When La5MgAl4 [P4/mmm] is calculated with DFT-r2SCAN, the product of resistivity and electron mean free path along the least favourable axis is 50.8 ×10⁻¹⁶ Ω m² and the charge-current spin polarization P$_{j}$ is 2 %.
We ran DFT-r2SCAN on CoNi$_{5}$Ir$_{6}$ [Immm, orthorhombic] and found that its product of resistivity and electron mean free path along the least favourable axis is 11.1 ×10⁻¹⁶ Ω m² and its charge-current spin polarization P$_{j}$ is 4 %.
When Ca2Rh12Ge7 [P-6] is calculated with DFT-r2SCAN, the product of resistivity and electron mean free path along the least favourable axis is 39.8 ×10⁻¹⁶ Ω m².
When La$_{3}$Y$_{4}$Ag [P4/mmm, tetragonal] is calculated with DFT-r2SCAN, the product of resistivity and electron mean free path along the least favourable axis is 117 ×10⁻¹⁶ Ω m².
When Zn$_{5}$Ga$_{2}$Al$_{4}$ [C2/m, monoclinic] is calculated with DFT-r2SCAN, the product of resistivity and electron mean free path along the least favourable axis is 15.5 ×10⁻¹⁶ Ω m².
We ran DFT-r2SCAN on MgZrCu$_{2}$ [P6$_{3}$/mmc, hexagonal] and found that its product of resistivity and electron mean free path along the least favourable axis is 16.6 ×10⁻¹⁶ Ω m².
We ran DFT-r2SCAN on La$_{3}$Rh$_{4}$Sn$_{4}$ [Immm, orthorhombic] and found that its product of resistivity and electron mean free path along the least favourable axis is 28.2 ×10⁻¹⁶ Ω m².
We ran r2SCAN+U on Sr2Cr2O5N [P4/mmm] and found that its product of resistivity and electron mean free path along the least favourable axis is 232 ×10⁻¹⁶ Ω m².
When Rh$_{2}$VGe [Pmmn, orthorhombic] is calculated with DFT-r2SCAN, the product of resistivity and electron mean free path along the least favourable axis is 28.0 ×10⁻¹⁶ Ω m².
When Pd$_{5}$Au$_{2}$In [I4/mmm, tetragonal] is calculated with DFT-r2SCAN, the product of resistivity and electron mean free path along the least favourable axis is 25.3 ×10⁻¹⁶ Ω m².
We ran DFT-r2SCAN on La$_{2}$NiRh$_{4}$P$_{3}$ [P$\bar{4}$m2, tetragonal] and found that its product of resistivity and electron mean free path along the least favourable axis is 37.3 ×10⁻¹⁶ Ω m² and its charge-current spin polarization P$_{j}$ is 26 %.
We ran DFT-r2SCAN on Zr3Ga3Al [C2/m] and found that its product of resistivity and electron mean free path along the least favourable axis is 31.7 ×10⁻¹⁶ Ω m².
When CoPd$_{3}$ [P4/mmm, tetragonal] is calculated with DFT-r2SCAN, the product of resistivity and electron mean free path along the least favourable axis is 12.3 ×10⁻¹⁶ Ω m² and the charge-current spin polarization P$_{j}$ is 19 %.
We ran DFT-r2SCAN on Zr2VAl [P4/mmm] and found that its product of resistivity and electron mean free path along the least favourable axis is 28.0 ×10⁻¹⁶ Ω m² and its charge-current spin polarization P$_{j}$ is -47 %.
We ran DFT-r2SCAN on La$_{2}$Ag$_{2}$SnSi [P3m1, trigonal] and found that its product of resistivity and electron mean free path along the least favourable axis is 285 ×10⁻¹⁶ Ω m².
We ran DFT-r2SCAN on UVP [Pnma, orthorhombic] and found that its product of resistivity and electron mean free path along the least favourable axis is 33.3 ×10⁻¹⁶ Ω m² and its charge-current spin polarization P$_{j}$ is -2 %.